Simulation summary

According to DFT (PBE), MoSi₃C₄ (P3m1) has a density of states within about 0.4 eV of the Fermi level of 0.231 states/eV per atom.
According to PET-OMAD-S (machine-learned potential), N substituting for C (NC) (next to 2 Mo, 1 Nb and 3 Zr) in Zr₂NbMoC₄ (P1̄) (sublattice concentration 1/16) has a substitution energy of -1.7 eV.